DFT results

| Crystal | Space group | System | Method | Result |
|---|---|---|---|---|
| barium scandium oxide (Ba2Sc2O5) | Pbam | - | PBE0 | theoretical band-gap energy 4.90 eV |
| zinc manganese oxide (ZnMn2O4) | I4_1/amd | start: r²SCAN | DFT (r2SCAN) | Eg (r2SCAN starting point of G0W0) 1.22 eV |
| (110) Cu2ZnGeTe2S2 surface | Pmn2_1 | - | r²SCAN | surface energy γ 0.25 J/m2 |
| Sc4PdZn3 | P4/mmm | - | r²SCAN | density 5.47 g/cc; energy relative to competing phases 0 meV atom⁻¹; cohesive energy Ec 3.61 eV/atom; density of states at the Fermi level 0.70 per eV per atom |